{"formula": "monoclinic TlInCl₆", "sg": "No. 5", "xc": "BEEF-vdW", "remark": "doubtful", "reciprocal of the direction-averaged inverse hole effective mass [m₀]": 3.112}
{"formula": "monoclinic TaNb₂W₈", "sg": "No. 12", "xc": "PET-OMat-S (machine-learned potential)", "V/N [A^3/atom]": 16.7}
{"formula": "orthorhombic Sr₈Pd₁₂Cu₄SnSb₁₅", "sg": "No. 44", "xc": "r2SCAN+rVV10+SOC", "mean density of states in a window of roughly ±0.4 eV centred on EF [states/eV per atom]": 0.387}
{"formula": "Mo₄TeSe₂S₅", "case": "atomically thin sheet", "xc": "WC", "remark": "doubtful", "electron affinity (EA) [eV]": 3.80}
{"formula": "V7Co", "sg": "I4/mmm", "case": "(100) surface, 10.3 Å film", "xc": "MEAM (force field)", "specific surface energy [J m⁻²]": 2.50}
{"formula": "triclinic In₂Te₃", "sg": "No. 1", "case": "atomically thin sheet, 1-layer slab", "xc": "r2SCAN+D3(BJ)", "ionization potential [eV]": 5.29}
{"formula": "cubic RhNiCuZn (110) surface", "sg": "No. 216", "case": "film thickness 6.1 Å", "xc": "r2SCAN+rVV10", "vacuum work function [eV]": 4.91}
{"formula": "tetragonal PdTl₂Br₄Cl₂", "sg": "No. 139", "xc": "GGA-PBEsol", "calculated E_gap [eV]": 0.27}
{"formula": "Ag7Cu2", "sg": "R-3", "xc": "HISS", "mean density of states in a window of roughly ±0.2 eV centred on EF [states/eV per atom]": 0.215}
{"formula": "monoclinic Ga₃Al₃P₄As₂", "sg": "No. 8", "xc": "DD-RSH-CAM", "calculated largest energy gap near the Fermi level [eV]": 2.250, "calculated energy of the lowest unoccupied state relative to the highest occupied state [eV]": 2.250}
{"formula": "orthorhombic RbBa₂TaO₅ (100) surface", "sg": "No. 71", "case": "film thickness 8.1 Å", "xc": "r²SCAN", "specific surface energy [J m⁻²]": 0.66}
{"formula": "tetragonal SrRhPF", "sg": "No. 129", "case": "Ga_{Rh}, 1 of 8 replaced", "xc": "r²SCAN", "lattice parameter a [angstrom]": 4.070, "lattice parameter c [angstrom]": 8.533, "average distance from the dopant site to its 4 nearest neighbors [angstrom]": 2.400, "relative change in mean atomic volume [%]": 0.732}